Computed values

clean AlN(101̄0), surface N atom (bonded to 3 Al, and to Si of the adsorbate; 0.2 Å above the adsorbate-free surface's top heavy atom) beside reacted SiMe3(NHSiMe3) (split into C5H16NSi2 (on Al and N) and CH3 (on Al)), coverage 0.59 per nm² by r2SCAN on r2SCAN+rVV10 geometries (remark: other products may be lower) => ground-state q_Bader(N) -2.38 e, QTAIM charge of N in the presence of the core hole, including the hole's charge -1.77 e
beta-silicon nitride (P6₃/m), substitutional boron impurity at the silicon site next to a substitutional titanium impurity at the silicon site (B_Si–Ti_Si), charge -1 by r2SCAN => q_Bader(N) for one atom 0.9 Å from the defect center -1.95 e, q_Bader(N) for one atom 1.8 Å from the defect center -2.24 e, mean net Bader charge of 2 nitrogen atoms located 2.6 Å from the center of the defect (algebraically lower of 2 site types there) -2.25 e, average Bader charge of 2 N atoms 2.6 Å from the defect center (higher-valued of 2 types at that distance) -2.08 e, q_Bader(Si) for one atom 2.6 Å from the defect center 3.08 e, q_Bader(N) for one atom 3.1 Å from the defect center -2.09 e
h-boron nitride, boron-on-nitrogen antisite next to a substitutional carbon impurity at the nitrogen site (B_N–C_N), at the measured lattice, charge +3 by r2SCAN => q_Bader(N) for one atom 2.5 Å from the defect center -2.20 e, Bader charge of one B atom 2.6 Å from the defect center (lower value of the 2 types at that distance) 1.48 e, Bader charge on a single B atom at 2.6 Å from the defect centre, the higher of 2 distinct values there 2.13 e, q_Bader(N) for one atom 2.9 Å from the defect center -2.25 e, B Bader charge averaged over 2 atoms located 2.9 Å from the center of the defect 2.20 e, q_Bader(B) for one atom 3.0 Å from the defect center 2.20 e
wurtzite gallium nitride (P6₃mc), substitutional indium impurity at the gallium site next to the nitrogen vacancy (In_Ga–V_N), charge +3 by r2SCAN => N Bader charge averaged over 3 atoms located 2.5 Å from the center of the defect -1.55 e, Ga Bader charge averaged over 2 atoms located 2.9 Å from the center of the defect 1.47 e, q_Bader(Ga) for one atom 3.0 Å from the defect center 1.50 e, q_Bader(N) for one atom 3.0 Å from the defect center -1.59 e, N Bader charge averaged over 4 atoms located 3.4 Å from the center of the defect -1.58 e, Ga Bader charge averaged over 2 atoms located 3.8 Å from the center of the defect 1.62 e
bare cubic TaN(100), distorted, N atom (bonded to 2 C and Si, and to Ta of the surface; one of 2 alike) of intact adsorbed SiH2(NEt2)2, coverage 0.65 per nm² by r2SCAN on r2SCAN+rVV10 geometries (remark: the thin slab distorts; the surface is metastable, as it has a lower form; the hole is probably overscreened in this small cell) => QTAIM charge of N in the presence of the core hole, including the hole's charge -1.30 e, increase in the adsorbate's Bader electron population with the core hole (an overestimate of the charge transfer) 0.48
Si(100)-(2×1):H with H–Si–Si–H dimers, N atom (in C8H18N2Ni; bonded to 2 C and Ni; one of 2 alike) of the adsorbed product of the step Si-H* + Ni(iPr-amd)2 → Si-Ni(iPr-amd)* + HiPr-amd (iPr-amd = N,N'-diisopropylacetamidinato), coverage 0.85 per nm² by r2SCAN on r2SCAN+rVV10 geometries (remark: the product may have lower forms) => ground-state q_Bader(N) -1.26 e, QTAIM charge of N in the presence of the core hole, including the hole's charge -1.21 e, increase in the adsorbate's Bader electron population with the core hole (an overestimate of the charge transfer) 0.42, highest minus lowest initial-state N 1s core-level shift (CLS) among like atoms 0.23 eV
W₂C (ditungsten carbide) (P3̄1m), nitrogen at an interstitial site (Nᵢ), most stable site, N takes a site of C and pushes that atom out, N next to 6 W, host C displaced off the lattice sites by r2SCAN => QTAIM atomic charge q(N) -1.65 e, QTAIM atomic basin volume of N 8.7 Å^3
bare Ge(100), with buckled dimers (p(2×2)), N atom (in NH2; bonded to 2 H, and to Ge of the surface) of the adsorbed product of the step NH3 → NH2* + H* (NH3 dissociates at a bond to H), coverage 0.78 per nm² by r2SCAN on r2SCAN+rVV10 geometries (remark: the product may have lower forms) => ground-state q_Bader(N) -1.30 e, QTAIM charge of N in the presence of the core hole, including the hole's charge -1.28 e, increase in the adsorbate's Bader electron population with the core hole (an overestimate of the charge transfer) 0.39